an antiparallel bilayer of PtS2 on HfS2 in AbC AcB stacking (sites lettered from the bottom, anions in capitals, strained to a common lattice) was studied in r2SCAN+rVV10 (remark: not checked against measurements), where its perpendicular distance between facing atomic planes of neighbouring layers equals 3.024 Å, its electrostatic potential jump from the vacuum below to the vacuum above equals -41.3 mV, its in-plane rigid-layer mode frequency equals 16.1 cm⁻¹, its wavenumber of the rigid-layer breathing mode equals 30.9 cm⁻¹ and its interlayer charge transfer (electrons moved from the lower to the upper layer) equals 1.19 ×10¹² cm⁻².

Within optB86b-vdW, 2L InSe in the parallel AbbA BccB structure (+1% equibiaxial strain, bottom-up stacking notation, uppercase anions) (remark: not checked against measurements; sensitive to the choice of valence shells) is found to have a perpendicular distance between facing atomic planes of neighbouring layers of 2.985 Å.

Within DFT-LDA, a bilayer of MoSSe (S-Mo-Se from the bottom) in AbA BcB stacking (sites lettered from the bottom, anions in capitals) (remark: not checked against measurements) is found to have a perpendicular distance between facing atomic planes of neighbouring layers of 2.928 Å, an electrostatic potential jump from the vacuum below to the vacuum above of 1229.9 mV, an in-plane rigid-layer mode frequency of 24.2 cm⁻¹ and a wavenumber of the rigid-layer breathing mode of 34.3 cm⁻¹.

an antiparallel bilayer of HfS2 in AbC AcB stacking (at +2% biaxial strain, sites lettered from the bottom, anions in capitals) was studied in rev-vdW-DF2 (remark: not checked against measurements; sensitive to the choice of valence shells), where its perpendicular distance between facing atomic planes of neighbouring layers equals 3.030 Å.

Within DFT-LDA, 2L MoS<sub>2</sub> (3R, AbA/BcB) (+2% equibiaxial strain, bottom-up stacking notation, uppercase anions) (remark: not checked against measurements) is found to have a perpendicular distance between facing atomic planes of neighbouring layers of 2.851 Å, an electrostatic potential jump from the vacuum below to the vacuum above of -93.6 mV, an in-plane rigid-layer mode frequency of 26.5 cm⁻¹, a wavenumber of the rigid-layer breathing mode of 39.2 cm⁻¹, an energy separation of the two uppermost valence bands at the K point of 104 meV and a difference in mean electrostatic potential at the atomic sites (upper layer minus lower) of -91.5 mV.

Within rev-vdW-DF2, a bilayer of α-In2Se3-type Ga2S3 (fourfold side down) on α-In2Se3-type Ga2S3 (fourfold side up) in AcBbA BaAcB stacking (sites lettered from the bottom, anions in capitals) (remark: not checked against measurements; sensitive to the choice of valence shells) is found to have a perpendicular distance between facing atomic planes of neighbouring layers of 3.175 Å.

a parallel bilayer of ZrS2 on H-MoTe2 in AbA BcA stacking (registry given bottom first, anions in caps, strained to a shared lattice constant a) was studied in optB86b-vdW (remark: not checked against measurements; rough, as the gap is nearly or fully closed; sensitive to the choice of valence shells), where its perpendicular distance between facing atomic planes of neighbouring layers equals 3.118 Å.

a bilayer of α-In2Se3-type Ga2Se3 (fourfold side down) in AbBcA CbBaC stacking (stacking notation starts at the bottom, capitals mark anions) was studied in r2SCAN+rVV10, where its perpendicular distance between facing atomic planes of neighbouring layers equals 3.278 Å, its in-plane rigid-layer mode frequency equals 11.9 cm⁻¹ and its wavenumber of the rigid-layer breathing mode equals 21.7 cm⁻¹.